r2SCAN run on TaFeNi14 (space group P4/mmm) finished: resistivity × MFP, worst axis = 15.3 ×10⁻¹⁶ Ω m², spin polarization of the current = 47 %
r2SCAN run on Y2CoRuZn (space group Imm2) (remark: metallic, and in good metals electrons carry most of the heat) finished: B/G = 3.01, longitudinal sound velocity = 4.47 km/s, sound velocity vT (shear mode) = 2.15 km/s, mean acoustic wave velocity = 2.42 km/s, T_Debye = 268 K, glass limit of κ_lat = 0.68 W/mK